{"compound": "TaWMo", "space_group": "Fmm2, No. 42", "system": "(100)-oriented surface, 7.9 Å film", "method": "GGA-PBE", "N(E) within ~0.2 eV of E_F [states/eV per atom]": 0.976}
{"compound": "HfMoN2", "space_group": "P-6m2, No. 187", "method": "GGA-PBEsol", "N(E) within ~0.2 eV of E_F [states/eV per atom]": 0.277, "⟨v_F⟩ [10⁵ m/s]": 2.505, "Voigt–Reuss–Hill shear modulus [GPa]": 196.4, "modulus of elasticity (Hill average) [GPa]": 487.8, "elastic stiffness c11 [GPa]": 551.9, "elastic stiffness c12 [GPa]": 184.3}
{"compound": "TiFe", "system": "(110)-oriented film, about 12 Å thick", "method": "GGA-PBEsol", "N(E) within ~0.2 eV of E_F [states/eV per atom]": 0.695}
{"compound": "LaNiAlSb", "space_group": "Pmn21, No. 31", "system": "(100)-oriented surface, 4.2 Å film", "method": "GGA-PBE", "N(E) within ~0.2 eV of E_F [states/eV per atom]": 0.852}
{"compound": "1T-tantalum disulfide", "method": "PBE+D3(BJ)", "N(E) within ~0.2 eV of E_F [states/eV per atom]": 0.471, "⟨v_F⟩ [10⁵ m/s]": 5.527}
{"compound": "TiTaC", "system": "(11-20)-oriented film, about 9 Å thick, with V for the outermost Ta", "method": "r²SCAN", "N(E) within ~0.2 eV of E_F [states/eV per atom]": 0.727}
{"compound": "fcc nickel hydride", "system": "(110)-oriented surface, 6.5 Å film", "method": "LDA", "N(E) within ~0.2 eV of E_F [states/eV per atom]": 0.659}
{"compound": "Ta2TiC3", "space_group": "Immm", "system": "(001) surface, 4.7 Å film", "method": "r²SCAN", "N(E) within ~0.2 eV of E_F [states/eV per atom]": 0.645}